## oxygen interstitial close to the amorphous HfO2/amorphous InGa3Zn2O8 interface, a-InGa3Zn2O8, 0.2 Å from interface 1, neighbours 1 Hf + 1 O + 1 Zn at q = 0, 1 Hf + 1 In + 1 Zn at q = -2
TASK results
remark: one site in one model; a metastable level in HSE06; the glass itself may hold the carrier; includes a wider rearrangement of the stack; the defect moves or rebonds away from this site; not converged with the cell's size; its depth differs with its charge; the same calculation in HSE06 missed its lab check
thermodynamic transition level ε(-1/-2) relative to the valence band maximum of amorphous InGa3Zn2O8: 0.51 eV

## near-interface O vacancy with 2 N substituted for 2 O beside it, for amorphous Al2O3 on amorphous InGa3Zn2O8, depth in a-InGa3Zn2O8 = 0.3 Å, relative to interface 1
TASK results
remark: one site in one model; a metastable level in HSE06; involves a charge at which two N have bonded as N2 or its anion; includes a wider rearrangement of the stack; the same calculation in HSE06 missed its lab check
thermodynamic transition level ε(+5/+4) relative to the valence band maximum of amorphous InGa3Zn2O8: 1.21 eV